Simulation summary

We ran r2SCAN+rVV10 on NdTcB2O8 [P-1] and found that its scattering efficiency of the strongest Raman line above 50 cm⁻¹ is 77.5 10⁻⁹ per cm and steradian, its scattering efficiency of all the Raman lines above 50 cm⁻¹, longitudinal ones aside is 640.7 10⁻⁹ per cm and steradian, its share of the strongest Raman line in the spectrum's area is 12 % and its highest vibration at Γ, without the longitudinal shift is 1461 cm⁻¹.